Simulation summary

r2SCAN run on monoclinic Sr3Al2Ge4 (No. 12) finished: nearest-neighbour bond length d(Al–Ge) = 2.52 Å, shortest Ge–Ge distance = 2.64 Å, nearest-neighbour bond length d(Sr–Ge) = 3.08 Å
r2SCAN run on Ag (Im-3m) finished: shortest Ag–Ag distance = 2.83 Å
r2SCAN run on MgNi4P2 (P42/mnm) finished: nearest-neighbour bond length d(Ni–P) = 2.21 Å, nearest-neighbour bond length d(Mg–P) = 2.65 Å
r2SCAN run on orthorhombic ScPuO3 (No. 62) finished: nearest-neighbour bond length d(Sc–O) = 2.08 Å, nearest-neighbour bond length d(Pu–O) = 2.32 Å
r2SCAN run on tetragonal La2Ir4ZnAs3 (No. 115) finished: nearest-neighbour bond length d(Ir–As) = 2.42 Å, nearest-neighbour bond length d(Ir–Zn) = 2.50 Å, nearest-neighbour bond length d(La–Ir) = 3.22 Å
r2SCAN run on orthorhombic ZrTa2Sn (No. 63) finished: shortest Ta–Ta distance = 2.85 Å, nearest-neighbour bond length d(Ta–Sn) = 2.87 Å, nearest-neighbour bond length d(Zr–Sn) = 2.92 Å
r²SCAN+U+rVV10 run on triclinic Cu2U3O8(CO3)2(OH)2·4H2O (No. 2) finished: nearest-neighbour bond length d(H–O) = 0.97 Å, nearest-neighbour bond length d(C–O) = 1.26 Å, nearest-neighbour bond length d(U–O) = 1.80 Å, nearest-neighbour bond length d(Cu–O) = 1.94 Å
r²SCAN+rVV10 run on monoclinic C10H12F6O6 (No. 4) finished: nearest-neighbour bond length d(H–O) = 0.97 Å, nearest-neighbour bond length d(C–H) = 1.09 Å, nearest-neighbour bond length d(C–O) = 1.21 Å, nearest-neighbour bond length d(C–F) = 1.34 Å
r²SCAN+U run on CaTiVO5 (C2/c) finished: nearest-neighbour bond length d(V–O) = 1.77 Å, nearest-neighbour bond length d(Ti–O) = 1.89 Å, nearest-neighbour bond length d(Ca–O) = 2.31 Å
r2SCAN run on Ni3Ga2Al (P-3m1) finished: nearest-neighbour bond length d(Ni–Ga) = 2.47 Å, nearest-neighbour bond length d(Ni–Al) = 2.49 Å
r2SCAN run on V3WCr (C2/m) finished: nearest-neighbour bond length d(V–Cr) = 2.54 Å, shortest V–V distance = 2.56 Å, nearest-neighbour bond length d(W–Cr) = 2.59 Å
r²SCAN+rVV10 run on monoclinic Cs3PaPu2Se6 (No. 12) finished: nearest-neighbour bond length d(Pa–Se) = 2.90 Å, nearest-neighbour bond length d(Pu–Se) = 2.98 Å, nearest-neighbour bond length d(Cs–Se) = 3.57 Å
r2SCAN run on orthorhombic Sc6Ru5Ga (No. 71) finished: nearest-neighbour bond length d(Sc–Ru) = 2.74 Å, nearest-neighbour bond length d(Sc–Ga) = 2.84 Å
r2SCAN run on SrAg8Al4 (I4/mmm) finished: shortest Al–Al distance = 2.68 Å, nearest-neighbour bond length d(Ag–Al) = 2.72 Å, nearest-neighbour bond length d(Sr–Ag) = 3.25 Å
r2SCAN run on cubic Ho2(CO3)3 (No. 199) finished: nearest-neighbour bond length d(C–O) = 1.27 Å, nearest-neighbour bond length d(Ho–O) = 2.32 Å
r2SCAN run on K2UPuO6 (Fm-3m) finished: nearest-neighbour bond length d(U–O) = 2.08 Å, nearest-neighbour bond length d(Pu–O) = 2.22 Å, nearest-neighbour bond length d(K–O) = 3.04 Å